When gaseous SbFCl⁻ (singlet, anion of: chlorofluoroantimony) is calculated with r²SCAN-D4//ωB97X-D3(BJ) (remark: a ground state's spin is unsure), the electronic energy of the triplet relative to the singlet is -0.03 eV. When gaseous HfCp2Me⁻ (singlet, anion of: bis(cyclopentadienyl)(methyl)hafnium) is calculated with ωB97M-V//ωB97X-D3(BJ) (remark: more diffuse functions might bind the anion more), the electronic energy of the triplet relative to the singlet is 0.21 eV. When gaseous OsO2F⁻ (singlet, anion of: fluorodioxoosmium) is calculated with B2GP-PLYP-D3(BJ)//ωB97X-D3(BJ), the electronic energy of the triplet relative to the singlet is 0.45 eV. When gaseous La(OH) (name: hydroxolanthanum) is calculated with ωB97M-V//ωB97X-D3(BJ), the electronic energy of the triplet relative to the singlet is 0.36 eV. When gaseous HfHF (name: fluorohydridohafnium) is calculated with B2GP-PLYP-D3(BJ)//ωB97X-D3(BJ), the electronic energy of the triplet relative to the singlet is 0.31 eV. We ran PBE0-D3(BJ)//ωB97X-D3(BJ) on gaseous Cu(vtms)⁻ (singlet, in loosely held pieces, anion of: (vinyltrimethylsilane)copper) and found that its electronic energy of the triplet relative to the singlet is 0.40 eV. We ran r²SCAN-D4//ωB97X-D3(BJ) on gaseous MoCl5(NHMe2)⁺ (singlet, cation of: pentachloro(dimethylamine)molybdenum) (remark: a ground state's spin is unsure) and found that its electronic energy of the triplet relative to the singlet is 0.41 eV. When gaseous MoO(NH2)2 (name: diamidooxomolybdenum) is calculated with PBE0-D3(BJ)//ωB97X-D3(BJ) (remark: a ground state's spin is unsure), the electronic energy of the triplet relative to the singlet is -0.11 eV. We ran PBE0-D3(BJ)//ωB97X-D3(BJ) on gaseous OsOCl2 (name: dichlorooxoosmium) and found that its electronic energy of the triplet relative to the singlet is 0.24 eV. We ran ωB97M-V//ωB97X-D3(BJ) on gaseous IrCp(SMe2) (name: (cyclopentadienyl)(dimethyl sulfide)iridium) (remark: a ground state's spin is unsure) and found that its electronic energy of the triplet relative to the singlet is 0.04 eV. When gaseous Pt(MeCp)⁺ (singlet, cation of: (methylcyclopentadienyl)platinum) is calculated with ωB97M-V//ωB97X-D3(BJ), the electronic energy of the triplet relative to the singlet is 0.15 eV. We ran ωB97M-V//ωB97X-D3(BJ) on gaseous NHF⁺ (singlet, cation of: fluorohydridonitrogen) (remark: a ground state's spin is unsure) and found that its electronic energy of the triplet relative to the singlet is 0.26 eV. When gaseous Hf(MeCp)2Me⁻ (singlet, anion of: methylbis(methylcyclopentadienyl)hafnium) is calculated with B2GP-PLYP-D3(BJ)//ωB97X-D3(BJ), the electronic energy of the triplet relative to the singlet is 0.37 eV. When gaseous HfF⁺ (singlet, cation of: hafnium monofluoride) is calculated with B2GP-PLYP-D3(BJ)//ωB97X-D3(BJ), the electronic energy of the triplet relative to the singlet is 0.21 eV. When gaseous IrO2F (name: fluorodioxoiridium) is calculated with ωB97M-V//ωB97X-D3(BJ), the electronic energy of the triplet relative to the singlet is 0.32 eV. When gaseous IrO2Cl2⁺ (singlet, cation of: dichlorodioxoiridium) is calculated with ωB97M-V//ωB97X-D3(BJ), the electronic energy of the triplet relative to the singlet is 0.42 eV. We ran ωB97M-V//ωB97X-D3(BJ) on gaseous Zr(MeCp)2Me⁻ (singlet, anion of: methylbis(methylcyclopentadienyl)zirconium) (remark: a ground state's spin is unsure) and found that its electronic energy of the triplet relative to the singlet is 0.13 eV. We ran r²SCAN-D4//ωB97X-D3(BJ) on gaseous ZrCl2(NEt2)⁻ (singlet, anion of: dichloro(diethylamido)zirconium) and found that its electronic energy of the triplet relative to the singlet is 0.00 eV. When gaseous Zr(OEt)2 (name: diethoxozirconium) is calculated with r²SCAN-D4//ωB97X-D3(BJ) (remark: a ground state's spin is unsure), the electronic energy of the triplet relative to the singlet is -0.03 eV. We ran B2GP-PLYP-D3(BJ)//ωB97X-D3(BJ) on gaseous RhCl2(OH) (name: dichloro(hydroxo)rhodium) (remark: a ground state's spin is unsure) and found that its electronic energy of the triplet relative to the singlet is 0.19 eV. We ran r²SCAN-D4//ωB97X-D3(BJ) on gaseous RuHF3 (name: trifluorohydridoruthenium) (remark: a ground state's spin is unsure) and found that its electronic energy of the triplet relative to the singlet is -0.10 eV. When gaseous HfCp(NH2) (name: amido(cyclopentadienyl)hafnium) is calculated with PBE0-D3(BJ)//ωB97X-D3(BJ), the electronic energy of the triplet relative to the singlet is 0.09 eV. When gaseous RhMe2⁻ (singlet, anion of: dimethylrhodium) is calculated with B2GP-PLYP-D3(BJ)//ωB97X-D3(BJ), the electronic energy of the triplet relative to the singlet is 0.62 eV. We ran ωB97M-V//ωB97X-D3(BJ) on gaseous Ru(CO)2(PH3) (name: dicarbonyl(phosphine)ruthenium) and found that its electronic energy of the triplet relative to the singlet is 0.32 eV.